Computed values

We ran rev-vdW-DF2 on Si2H6 on Si-terminated tetragonal MoSi2(112) in the presence of preadsorbed bromine (6.5 × 10¹⁴ atoms/cm²) (slab cell with a surface area of 1.24 nm²) (remark: the surface itself rearranges; the layer has a lower arrangement that the search missed) and found that its max. Si-H bond length (adsorbate) is 1.50 angstrom and its Si–Si bond distance in the adsorbate is 2.35 angstrom.
We ran rev-vdW-DF2 on Si2H6 on the CH3O-modified TaSi2(10-12) slab (silicon termination, initial CH3O surface density 7.9 per nm²) (slab cell with a surface area of 1.53 nm²) (remark: the surface itself rearranges; the layer rearranges into a lower form than its reference; an adsorbed state may be short-lived; it may split as it lands; the layer has a lower arrangement that the search missed; the search may have missed a lower arrangement of the layer; may include a further rebuilding of the surface) and found that its max. Si-H bond length (adsorbate) is 1.50 angstrom and its Si–Si bond distance in the adsorbate is 2.35 angstrom.